The metal atom (of those within 4 Å) whose 1s level changes most at interstitial H (charge +1) in amorphous indium zinc oxide with an atomic In:Zn ratio of 1:3 was studied in LAK ΔSCF on r2SCAN geometries (remark: not checked against measurements; a learned potential made the glass; some sites include a lasting rearrangement of the glass), where its In 3d binding energy shift scatter (1σ, 6 sites where the selected atom is In) equals 0.25 eV and its Zn 2p binding energy shift scatter (1σ, 25 sites where the selected atom is Zn) equals 0.31 eV.